Calculated properties

## NaCaCu₂O₄ (I4/mmm, no. 139)
r2SCAN results
transparency bandwidth above the lowest plasmon energy: 0.00 eV
width of the photon-energy range with indefinite permittivity: 1.04 eV
metric chroma (C*): 10
L* value: 62
a* value: -9
CIELAB b*: 1